Compound	Space group	Method	Second-order elastic constant C<sub>11</sub> [GPa]	Second-order elastic constant C<sub>12</sub> [GPa]	Second-order elastic constant C<sub>13</sub> [GPa]	Second-order elastic constant C<sub>33</sub> [GPa]	Second-order elastic constant C<sub>44</sub> [GPa]
TiVO4	I-4m2	SevenNet-l3i5 (machine-learned potential)	155.3	235.1	113.2	161.5	36.29